Calculated properties

Q: What does DFT-HSE06 give for a Re-for-Ga substitution in GaAl<sub>7</sub>N<sub>8</sub> [#8] (ordered phase of the alloy)?
A: The nearest-neighbour Re–N distance, charge state +4 is 1.81 Å, the off-centre displacement of the Re atom at charge +4 is 0.04 Å, the nearest-neighbour Re–N distance, charge state +3 is 1.85 Å, the off-centre displacement of the Re atom at charge +3 is 0.07 Å, the nearest-neighbour Re–N distance, charge state +2 is 1.91 Å and the off-centre displacement of the Re atom at charge +2 is 0.11 Å.

Task: estimate the DFT-r2SCAN result for Re on Al's site in Al7BN8 [Cm] (an ordered alloy, on the 4b site with 4 N neighbours at a mean 1.90 Å).
Answer: nearest-neighbour Re–N distance, charge state +4 1.78 Å, off-centre displacement of the Re atom at charge +4 0.12 Å, nearest-neighbour Re–N distance, charge state +3 1.82 Å, off-centre displacement of the Re atom at charge +3 0.13 Å, nearest-neighbour Re–N distance, charge state +2 1.90 Å and off-centre displacement of the Re atom at charge +2 0.15 Å

Q: What does DFT-HSE06 give for a Re-for-Ta substitution in anosovite-type Ta<sub>3</sub>N<sub>5</sub> (site 8f (6 × N, mean bond length 2.09 Å))?
A: The nearest-neighbour Re–N distance, charge state +2 is 1.73 Å, the off-centre displacement of the Re atom at charge +2 is 0.13 Å, the nearest-neighbour Re–N distance, charge state +1 is 1.73 Å, the off-centre displacement of the Re atom at charge +1 is 0.12 Å, the nearest-neighbour Re–N distance, charge state 0 is 1.92 Å and the off-centre displacement of the Re atom at charge 0 is 0.05 Å.